Simulation summary

Q: What does HSE06 give for In1 Lu1 Mg2 Y2 (P$\bar{3}$m1)?
A: The mean density of states in a window of roughly ±0.2 eV centred on E$_F$ is 0.562 states/eV per atom.

Task: estimate the r²SCAN+D4 result for Al1 Au1 Cu6 (P$\bar{6}$m2).
Answer: cell volume per atom 12 Å³/atom

Q: What does r²SCAN+rVV10 give for Ta2N (P63/mmc) (on the lattice of Re2N)?
A: The mean density of states in a window of roughly ±0.2 eV centred on E$_F$ is 0.403 states/eV per atom.

Q: What does r2SCAN give for Ag1 Al1 Pd2 (P4/mmm)?
A: The calculated density is 9.588 g/cm^3, the average nearest-neighbor distance is 2.647 Å, the cell length a is 2.917 Å, the unit-cell edge length c is 7.079 Å and the ⟨d$_{NN}$⟩ (Ag site, 12-fold coordination) is 2.890 Å.

Q: What does HSE06 give for Hg1 Zr5 (P4/mmm) (cell parameters taken from Zr$_5$Zn)?
A: The softest optical mode frequency at q = 0 (negative if unstable) is 65.45 1/cm.

Q: What does HSE06 give for Al1 Ga1 N1 P1 (R3m) (biaxial ε$_∥$ = +1%, (0001) plane)?
A: The theoretical bandgap is 0.0 eV.

Q: What does r²SCAN-L give for Ag1 Mg1 Pd1 Zn1 (F$\bar{4}$3m)?
A: The E$_{form}$ is -0.4 eV/atom.

Q: What does MACE-MPA-0 (machine-learned potential) give for BaZrCo2 (P4/mmm)?
A: The softest optical mode frequency at q = 0 (negative if unstable) is 64.81 1/cm.

Task: estimate the vdW-DF-cx result for C4 Hf2 Sn1 Ti1 (P3m1).
Answer: E$_{form}$ -0.1 eV/atom

Q: What does r²SCAN+rVV10 give for Pb4 S1 Se1 Te2 (R$\bar{3}$m)?
A: The cell volume per atom is 31 Å³/atom.

Task: estimate the PBEsol result for Co1 Re2 Sn3 (Cmmm) (cell parameters taken from Mn$_2$CoSn$_3$).
Answer: magnetic moment 0.1 μB/atom

Q: What does HSE06 give for C1 N4 Ti5 (P$\bar{6}$m2)?
A: The magnetic moment is 0.3 μB/atom.